Computed values

* α-Al2O3 [R-3c], Mn on Al's site, charge -1, spin 5/2, about C3 symmetry, nucleus: Al with 6 O at 1.83 to 2.02 Å, 2.82 Å from the atom with the most spin, mean of 3 alike: PBEsol on HSE06 geometries (remark: the isotropic part lacks core polarization) ²⁷Al isotropic hyperfine coupling constant 0.61 MHz, axial part b of the aluminum-27 hyperfine interaction (A∥ = A_iso + 2b) 0.82 MHz
* monoclinic ZrO2 [P21/c], F on O's site next to Y on Zr's site, charge +1, spin 1/2, on the O site with 3 Zr at a mean 2.09 Å, about C1 symmetry, nucleus: O with 3 Zr at 2.07 to 2.18 Å, 2.59 Å from the atom with the most spin: HSE ¹⁷O principal hyperfine coupling constant (smallest in magnitude) 0.18 MHz, ¹⁷O principal hyperfine coupling constant (middle by magnitude) 0.29 MHz, ¹⁷O HFC principal value Aii (greatest in magnitude) -57.5 MHz, core correction A1c to the ¹⁷O Fermi-contact hyperfine coupling 16.4 MHz